Calculated properties

formula & symmetry & system & method & remark & result \\
\hline
trigonal AlB$_3$N$_2$P$_2$ & P3m1, No. 156 & -2.4% biaxial strain in the (0001) plane & r2SCAN+D3(BJ) & doubtful & energy relative to the unstrained cell 25.78 meV/atom \\
trigonal Al$_3$AsP$_2$ & P3m1, No. 156 & - & PET-OMat-S (machine-learned potential) & - & volume 21.7 Å³ per atom \\
NaLi2Sb & Fm-3m & - & PBE+D4 & - & volume 19.4 Å³ per atom \\
ZrSSe & - & two-dimensional (2D) nanosheet & PBE & doubtful & ionization potential 5.94 eV \\
rhombohedral AgCoO$_2$ & R$\bar{3}$m, No. 166 & -0.75% uniaxial strain along [0001] & CHGNet 0.3.0+D3(BJ) (machine-learned potential) & - & energy relative to the unstrained cell 0.514 meV/atom; uniaxial stress, positive in tension -1.904 GPa \\
triclinic InAl$_2$GaN$_3$Sb & P1, No. 1 & - & SevenNet-l3i5 (machine-learned potential) & - & bulk modulus 62 GPa \\
tetragonal SrPbTi$_2$O$_6$ & P4/mmm, No. 123 & +1.2% biaxial strain in the (001) plane & RPBE & - & mean electron effective mass 0.67 electron masses \\
monoclinic YSc$_2$GaN$_4$ & Cm, No. 8 & - & PBEsol & - & formation energy -1.49 eV per atom \\